Crystal; Symmetry; System; Functional; Remark; Result
cubic silicon carbide (SiC); F4̄3m; Mg substituting for Si at the Si core of a 30° Shockley partial, Burgers vector 1/6⟨112⟩, line along ⟨110⟩, glide plane (111), core structure: glide set, with its core atoms paired along the line, one defect per 12.3 Å of line; r2SCAN; this method missed its lab check in Si; "defect–dislocation interaction energy at EF = Eg/2 above the VBM, attraction counted as positive, charge 0 at the core and -1 in bulk 2.34 eV; binding energy to the dislocation in charge state 0 (positive = attractive) 2.67 eV; binding energy to the dislocation in charge state -2 (positive = attractive) 0.94 eV"
Si; Fd-3m; Ti on Si's site at the perfect 60° dislocation, Burgers vector 1/2⟨110⟩, line along ⟨110⟩, glide plane (111), core structure: glide set, with a 5/7 ring and its core atoms paired along the line, one defect per 15.4 Å of line; HSE06 on r2SCAN geometries; the same calculation in r2SCAN missed its lab check; "defect–dislocation interaction energy, attraction counted as positive, Fermi energy 0.23 eV above the valence band edge 1.51 eV; defect–dislocation interaction energy, attraction counted as positive, Fermi energy 0.73 eV above the valence band edge 1.51 eV"
cubic gallium(III) arsenide (GaAs); F4̄3m; interstitial Li at the core of the 30° Shockley partial dislocation with Ga core atoms, Burgers vector 1/6⟨112⟩, line along ⟨110⟩, glide plane (111), core structure: glide set, with its core atoms paired along the line, one defect per 16.0 Å of line; r2SCAN; "this method missed its lab check in Si; includes the potential of a charged line, which depends on the cell"; "defect–dislocation interaction energy, attraction counted as positive, Fermi energy 0.18 eV above the valence band edge 0.71 eV; defect–dislocation interaction energy, attraction counted as positive, Fermi energy 0.88 eV above the valence band edge 0.71 eV"